When AlGaTe2 (Cm) (+1.5% biaxial strain in the (001) plane) is calculated with GLLB-SC, the calculated band gap is 1.37 eV. We ran PBEsol on K₄Cu₂AsSb (Amm2) (uniaxial strain ε = -1% along [100]) and found that its mean electron effective mass is 0.36 m_e. When ZrTi₅Sn₂O (Cm) is calculated with r2SCAN, the formation energy is -0.94 eV/atom. We ran PBE+U on K3MnZn2F9 (P63/mmc) and found that its formation energy is -2.89 eV/atom. When NaPuCO₅ (P6₃/mmc) is calculated with PBEsol (remark: doubtful), the hole mass (harmonic mean over directions) is 8.940 m_e. We ran LDA on Sn₄HfZr₃S₁₂ (Pm) (remark: doubtful: it includes the strain energy of another functional's geometry) and found that its formation energy is -1.31 eV/atom. When Au2Cu3NiSn2 (Amm2) is calculated with PBEsol, the bulk modulus is 132 GPa. We ran MS0 on Rb₂KAu₃Bi₂ (R3̄m) (shear strain of +1.5% between the [0001] and [112̄0] directions) and found that its calculated band gap is 1.18 eV. We ran r2SCAN on Mg₂MnN₃ (P1̄) (under uniaxial strain of -3% in the [001] direction, other dimensions fixed) and found that its largest spin moment on one atom is 1.350 μB. We ran r2SCAN on Sc₂GaSb (Cmcm) and found that its density is 5.115 g/cm³, its mean distance to the nearest neighbour is 2.797 Å, its lattice constant a is 4.155 Å, its lattice constant b is 21.86 Å, its lattice constant c is 4.024 Å and its mean distance from the Ga site to its 9 nearest neighbours is 2.872 Å. We ran r2SCAN+D3(BJ) on BiS (bismuth monosulfide) (P3̄m1) (shear strain of +1.2% between the [11̄00] and [0001] directions) and found that its calculated band gap is 0.00 eV. We ran GW (G₀W₀@r2SCAN) on GaAlAs2 (P3m1) (on the lattice of InAlAs2) and found that its calculated smallest direct gap is 1.082 eV. When Hf₃PdSi₃ (C2/m) is calculated with MACE-MPA-0 (machine-learned potential) (remark: without LO-TO splitting), the highest zone-center phonon frequency is 435 cm-1. We ran SCAN+rVV10 on VPt4Si5 (P3m1) (+1.6% biaxial strain in the (0001) plane) and found that its density of states within about 0.2 eV of the Fermi level is 0.317 states/eV per atom, its energy relative to the unstrained cell is 8.235 meV/atom and its mean in-plane stress, positive in tension is 5.505 GPa. We ran HSE06 on Mg5ZnSe5Te (P3) and found that its calculated smallest direct gap is 3.200 eV. When Al2B2N3As (R3m) (on the lattice of Ga2B2N3As) is calculated with r2SCAN, the density of states within about 0.2 eV of the Fermi level is 0.056 states/eV per atom.